First-principles data

Sn2Pt2S7Se (Cm); PET-OMAD-S (machine-learned potential); lowest zone-center optical phonon frequency (negative if imaginary): 66.04 cm^-1
ordered Zr₀.₅Hf₀.₅N (#187), with the lattice vectors of ZrTiN₂; revPBE (remark: doubtful); average Fermi velocity: 5.208 10⁵ m/s
HfWTi₂O₈ (#8), +3% uniaxial strain parallel to [010]; r2SCAN meta-GGA; DOS within ~0.4 eV of E_F: 0.290 states/eV per atom; strain energy per atom: 10.73 meV atom⁻¹; uniaxial tensile stress (negative in compression): 9.043 GPa
wurtzite ZnSe; GGA-PBEsol (remark: doubtful); ε(0): 10.0; vs observed: ZnSe (phase not stated): static permittivity = 9.12 (298 K, eps11, clamped and unclamped equal, at 10 kHz)
PdSe (#225); WC; compression modulus: 128 GPa
4H-Ge (P63/mmc), +1% biaxial strain in the (0001) plane; GFN1-xTB (tight binding); lowest zone-center optical phonon frequency (negative if imaginary): 41.56 cm^-1
HfMoN (#156); WC; DOS within ~0.2 eV of E_F: 0.307 states/eV per atom; average Fermi velocity: 5.776 10⁵ m/s
ordered InTe₀.₅Se₀.₂₅S₀.₂₅ (#8), (100) plane strained biaxially by -2.25%, remaining dimensions unchanged; GGA-PBE; calculated electronic band gap: 0.35 eV
InGa₄YN₆ (#156), (0001) in-plane biaxial strain of -0.5%; GGA-PBEsol; directionally averaged hole effective mass (harmonic mean): 0.599 m0; strain energy per atom: 0.595 meV atom⁻¹; average in-plane stress (tensile positive): -1.518 GPa
ordered Ta₀.₅Nb₀.₅SbO₅ (#6); r2SCAN meta-GGA (remark: doubtful); calculated electronic band gap: 1.96 eV
Cs₂FeNiF₆ (#160); PBE+U; E_f: -2.70 eV atom⁻¹
MgCa2TeO6 (Fm-3m); HSE06 hybrid DFT; calculated direct band gap: 4.347 eV